DFT results

molybdenum diarsenide [C2/m, #12], +4.5% shear strain between [001] and [010]; HISS; computed band gap: 0.0 eV; vs measured: unstrained MoAs2 (C2/m): band gap = 0 eV (a metal, no gap)